Simulation summary

An O vacancy (charge +1; the missing O was bonded to 2 In and 2 Ga; nearest metals In at 2.0 Å, Ga at 2.1 Å, Ga at 2.3 Å, In at 2.6 Å and Zn at 2.9 Å) in non-crystalline InGaZnO4 was studied in HSE06 hybrid DFT (remark: not checked against measurements; a learned potential made the glass; it may ionize in a larger cell), where its relative energy E_rel (zero at the mean of the two neighboring charge states, positive for a never-stable form) equals 0.41 eV.

An O vacancy (charge +1; the missing O was bonded to 1 In, 1 Ga and 2 Zn; nearest metals Zn at 1.8 Å, Ga at 1.9 Å, In at 2.2 Å, Zn at 2.4 Å and In at 3.4 Å) in amorphous 1:1:2 indium-gallium-zinc oxide was studied in HSE06 hybrid DFT (remark: not checked against measurements; a learned potential made the glass; it may ionize in a larger cell), where its relative energy E_rel (zero at the mean of the two neighboring charge states, positive for a never-stable form) equals 0.58 eV.